Calculated properties

silicon-rich a-SiN:H ([H] = 13 at.%, cell composition Si₅₂N₅₆H₁₆), one H2O molecule, lowest-energy site in one cell, centered 2.16 Å from the nearest atom of the pristine glass, shortest contact H–N 1.86 Å
functional: rev-vdW-DF2 on r²SCAN+rVV10 geometries
remark: not checked against measurements; the glass is a bond-switching model; for the intact gas, which may also react with the glass
solution energy (from the free gas, negative if bound): -0.64 eV

additional copper atom in the amorphous Ti₄₇N₃₃O₂₀ matrix, seeded in the largest open-volume sites and relaxed, site-averaged
functional: RPBE on r²SCAN geometries
remark: not checked against measurements; a learned potential made the glass; the glass settled further at some sites
solution energy (against bulk Cu): 1.78 eV

additional copper atom in the amorphous CaMgSi₂O₆ matrix, defect charge -1, EF at mid-gap, mean over cells (lowest-energy site in each)
functional: DFT (r2SCAN)
remark: not checked against measurements; a learned potential made the glass
solution energy (against bulk Cu): 3.39 eV
solution energy (against a free Cu atom): -0.51 eV

Ti2AlN in P63/mmc, W on Ti's site
functional: optB86b-vdW on r²SCAN geometries
remark: not checked against measurements
solution energy (against bulk W and bulk Ti): 1.90 eV

additional lithium atom in the amorphous Si₂N₂O matrix, charge 0 e, most stable site in each amorphous cell, cell-averaged
functional: DFT (r2SCAN)
remark: not checked against measurements; a learned potential made the glass; an electronic state is unsure; the guest binds to a flaw of the glass in some cells; charge or spin leaves the guest in some cells
solution energy (against bulk Li): -0.99 eV
solution energy (against a free Li atom): -2.56 eV

TiAl in P4/mmm, interstitial N, most stable site, N next to 2 Al and 4 Ti, N taken from N2 gas
functional: RPBE on rescaled r²SCAN geometries
remark: not checked against measurements; run without spin, though r2SCAN would give the crystal moments
solution energy (without zero-point energy): -1.68 eV
solution energy (with zero-point energy from r2SCAN): -1.66 eV

interstitial Tl in a-SiN:H with 20 at.% H, charge 0 e, most stable site in each amorphous cell, cell-averaged
functional: r²SCAN+rVV10 on r²SCAN geometries
remark: not checked against measurements; the glass is a bond-switching model; the guest binds to a flaw of the glass in some cells
solution energy (against bulk Tl): 1.50 eV
solution energy (against a free Tl atom): -0.86 eV

amorphous ZrO2, one Ne atom, at one cell's lowest site, centred 2.18 Å from the nearest atom of the undisturbed glass, closest contact Ne to O 2.39 Å
functional: r²SCAN on r²SCAN+rVV10 geometries
remark: not checked against measurements; a learned potential made the glass
solution energy (from the free gas, negative if bound): 0.74 eV

Al₃Sc in #221, substitutional titanium impurity at the scandium site, chemical potentials bounded by the elemental phases or spontaneous vacancy formation, competing compounds not considered
functional: optB86b-vdW on r²SCAN geometries
remark: not checked against measurements
solution energy (Al-rich, Ti from bulk Ti): -1.48 eV
solution energy (Sc-rich, Ti from bulk Ti): 0.44 eV

vitreous Ta₂O₅, one He atom, lowest-energy site in one cell, centered 2.62 Å from the nearest atom of the pristine glass, shortest contact He–O 2.65 Å
functional: PBE0-D3(BJ) on r²SCAN+rVV10 geometries
remark: not checked against measurements; a learned potential made the glass
solution energy (from the free gas, negative if bound): -0.01 eV

TiAl3 in I4/mmm, Au on Al's site, the lowest of the inequivalent sites, rich limits set by the pure elements or spontaneous vacancies, ignoring other compounds
functional: DFT (r2SCAN)
remark: not checked against measurements
solution energy (Ti-rich, Au from bulk Au): -0.38 eV
solution energy (Al-rich, Au from bulk Au): 0.20 eV

Ta₂C in #164, nickel at an interstitial site
functional: DFT (r2SCAN)
remark: not checked against measurements
solution energy (against bulk Ni): 3.65 eV